{"formula": "VCoSbAs", "sg": "P3m1", "xc": "r²SCAN", "largest atomic moment [μB]": 1.85, "magnetisation [T]": 0.00, "size of the spin polarisation at Fermi level [%]": 0.0, "lead of parallel spins over the best other order [meV per magnetic atom]": -31.6}
{"formula": "CoSiF₈", "sg": "C2/m", "xc": "r²SCAN+U", "largest atomic moment [μB]": 2.28, "magnetisation [T]": 0.00, "lead of parallel spins over the best other order [meV per magnetic atom]": -1}
{"formula": "Ra₄Cu₃TeO₁₂", "sg": "C2/m", "xc": "r²SCAN", "largest atomic moment [μB]": 0.89, "magnetisation [T]": 0.00, "lead of parallel spins over the best other order [meV per magnetic atom]": -17}
{"formula": "Eu3Au2Zn2Sb4", "sg": "P-3m1", "xc": "r²SCAN+rVV10", "remark": "the magnetic order is undecided", "largest atomic moment [μB]": 6.89, "magnetisation [T]": 0.00, "size of the spin polarisation at Fermi level [%]": 0.0, "lead of parallel spins over the best other order [meV per magnetic atom]": -2}
{"formula": "RbMnMoF6", "sg": "F-43m", "xc": "PBE", "largest atomic moment [μB]": 4.18, "magnetisation [T]": 0.16, "lead of parallel spins over the best other order [meV per magnetic atom]": -25}
{"formula": "Fe3Pd", "sg": "P4/mbm", "xc": "r²SCAN", "largest atomic moment [μB]": 3.07, "magnetisation [T]": 2.04, "size of the spin polarisation at Fermi level [%]": 56, "lead of parallel spins over the best other order [meV per magnetic atom]": 135}
{"formula": "Mn-Ni-Cu-Al compound MnNi₅CuAl", "sg": "Immm", "xc": "r²SCAN", "largest atomic moment [μB]": 3.55, "magnetisation [T]": 0.69, "size of the spin polarisation at Fermi level [%]": 27, "lead of parallel spins over the best other order [meV per magnetic atom]": 138}
{"formula": "Li₇Mn₃O₃F₇", "sg": "P4/mmm", "xc": "r²SCAN+U", "remark": "the magnetic order is undecided", "largest atomic moment [μB]": 4.15, "magnetisation [T]": 0.00}
{"formula": "thallium molybdenum fluoride TlMoF₈", "sg": "I4̄m2", "xc": "r²SCAN+U", "remark": "the magnetic order is undecided", "largest atomic moment [μB]": 0.59, "magnetisation [T]": 0.09, "lead of parallel spins over the best other order [meV per magnetic atom]": -0.3}
{"formula": "copper nickel oxide CuNi₄O₈", "sg": "R3̄m", "xc": "r²SCAN+U", "largest atomic moment [μB]": 1.54, "magnetisation [T]": 0.09, "size of the spin polarisation at Fermi level [%]": 100}
{"formula": "CrTeI", "sg": "Pmmn", "xc": "PBE", "largest atomic moment [μB]": 3.02, "magnetisation [T]": 0.34, "size of the spin polarisation at Fermi level [%]": 64, "lead of parallel spins over the best other order [meV per magnetic atom]": 0.0}
{"formula": "NaPbNbTcO6", "sg": "P1", "xc": "r²SCAN+rVV10", "largest atomic moment [μB]": 1.56, "magnetisation [T]": 0.00, "lead of parallel spins over the best other order [meV per magnetic atom]": -120}
{"formula": "Sc-Tl compound Sc₂Tl", "sg": "P6₃/mmc", "xc": "PBE", "largest atomic moment [μB]": 0.35, "magnetisation [T]": 0.13, "size of the spin polarisation at Fermi level [%]": 62, "lead of parallel spins over the best other order [meV per magnetic atom]": 5.1}
{"formula": "K2NaMnBr6", "sg": "P21/c", "xc": "r²SCAN+U", "largest atomic moment [μB]": 4.06, "magnetisation [T]": 0.15, "lead of parallel spins over the best other order [meV per magnetic atom]": 2}
{"formula": "D019 Fe₃Ga", "xc": "PBE", "largest atomic moment [μB]": 2.27, "magnetisation [T]": 1.59, "size of the spin polarisation at Fermi level [%]": 50, "lead of parallel spins over the best other order [meV per magnetic atom]": 66, "observed": "Fe3Ga (Fm-3m): ordered moment 1.5 μB (for Fe, 298 K, site A)"}
{"formula": "lithium gadolinium titanium oxide LiGdTi₂O₆", "sg": "Pmc2₁", "xc": "r²SCAN+U", "largest atomic moment [μB]": 6.86, "magnetisation [T]": 0.00, "lead of parallel spins over the best other order [meV per magnetic atom]": -1}